CoCl₂(101̄4) with one added CoCl₂ unit, added Co atom (originally bonded to 4 Cl) carrying 2 Br (the surface has 2 Cl fewer), in-plane supercell area: 1.49 nm2 | r2SCAN+rVV10 | Bader charge of the Co atom 1.00 e | total Bader charge of the ligands -1.00 e | outward displacement of the Co atom 0.24 Å | length of the Co atom's shortest bond to the surface 2.31 Å | number of the Co atom's remaining bonds to the surface 2